Calculated properties

compound, system, theory, remark, "average net cation charge from Bader analysis in cation layer 1, counted from the face with positive bound charge [e]", "average net cation charge from Bader analysis in cation layer 2, counted from the face with positive bound charge [e]", "average net cation charge from Bader analysis in cation layer 3, counted from the face with positive bound charge [e]", "average net cation charge from Bader analysis in cation layer 4, counted from the face with positive bound charge [e]", "average net cation charge from Bader analysis in cation layer 5, counted from the face with positive bound charge [e]", "average net cation charge from Bader analysis in cation layer 6, counted from the face with positive bound charge [e]"
unsupported (001) nanosheet comprising 6 cationic layers of orthorhombic Pca21-ZrO2, "polar axis c, with 1 × (O²⁻ added on the positive face and O²⁻ taken off on the negative face) per 27 Å² cell, faces named by its polarization as cut", r2SCAN+rVV10, "not checked against measurements; the film left that phase as it relaxed, and what it became depends on the search", 2.58, 2.67, 2.67, 2.67, 2.67, 2.60